crystal  symmetry  case  theory  remark  substitution energy [eV]
PbCaSr  Pnma  Ga_Pb, on 1 of 8 sublattice sites  r2SCAN+rVV10  doubtful: it includes the strain energy of another functional's geometry  1.40
PtZr₂Si₂  C2/m  Hf_Zr, on 1 of 14 sublattice sites  r2SCAN+SOC  doubtful: it includes the strain energy of another functional's geometry  0.28
NiTiSc  P6̄2m  vanadium at the Ti position, on 1 of 9 sublattice sites  r2SCAN+rVV10  doubtful: it includes the strain energy of another functional's geometry  0.42
PdCoSr₂N  P4/mmm  Hf_Sr, on 1 of 12 sublattice sites  LDA  doubtful: it includes the strain energy of another functional's geometry  -0.88
W4AlSe8  F-43m  Br substituting for Se (4-fold site), 1 in 16  HSE06  -  0.43
cobalt distannide  I4/mcm  As_Co, on 1 of 8 sublattice sites  r2SCAN  -  1.75
In4NAs3  Amm2  P substituting for As (site 1 of 2), 1 in 12  HSE06  -  -0.01
VHfS₄  P3̄m1  Bi_Hf, on 1 of 6 sublattice sites  LDA  doubtful: it includes the strain energy of another functional's geometry  5.76
Mo₃MgS₄  P1̄  Ca_Mg, on 1 of 4 sublattice sites  HSE06  doubtful: it includes the strain energy of another functional's geometry  -1.20
CoIrTiSi  F4̄3m  In_Si, on 1 of 8 sublattice sites  MACE-MPA-0+D3(BJ) (machine-learned potential)  not the ground state  1.07
Ca4MgAg5  P4/mmm  Sr substituting for Ca (8-fold site), 1 in 16  PET-OMat-S (machine-learned potential)  -  0.19
InSb-IV  Cmcm  Ir substituting for In (site 1 of 2), 1 in 12  PBEsol  -  0.93
MoWTaP₃  R3  Cr_W, on 1 of 4 sublattice sites  HSE06  -  1.28
Zn₄Zr₃Se  I4/mcm  S_Se, on 1 of 4 sublattice sites  r2SCAN  -  -0.77
zinc germanate  I4₁/amd  B_Ge, on 1 of 4 sublattice sites  PET-OMat-S+D3(BJ) (machine-learned potential)  -  1.49
Ag₄Mg₇Ca₃  C2/m  Zn_Mg (site 4 of 4), on 1 of 21 sublattice sites  PBEsol  -  -0.01